Q: What does r²SCAN give for an O atom (bonded to 1 In, 2 Ga and 1 Zn; 3.49 Å from the defect) at interstitial H (charge -1; as H on metal; nearest metals Zn at 1.6 Å, In at 2.0 Å, Zn at 2.5 Å, Zn at 2.5 Å and Ga at 3.0 Å) in amorphous InGaZnO4 (remark: such values missed their lab check; a learned potential made the glass; usually not the lowest form at this charge)?
A: The C_Q (e²qQ/h) of ¹⁷O is -3.37 MHz and the quadrupolar asymmetry parameter η_Q is 0.59.